* SiGe (P-6m2): PBEsol on HSE06 bands + SOC out-of-plane (c-axis) hole mobility at 300 K 2043 cm² V⁻¹ s⁻¹, component of the hole mobility tensor normal to the strained plane at 300 K 2043 cm² V⁻¹ s⁻¹